orthorhombic K2BiMoO8P in Ibca, orthorhombic by DFT (r2SCAN) -> potassium electric field gradient (V_zz) -2.83 ×10²¹ V/m², electric field gradient asymmetry η at the potassium nucleus 0.42, K NQCC (absolute value) 4.12 MHz, highest pure quadrupole resonance frequency of potassium 2.12 MHz, bismuth electric field gradient (V_zz) 4.87 ×10²¹ V/m², electric field gradient asymmetry η at the bismuth nucleus 0.38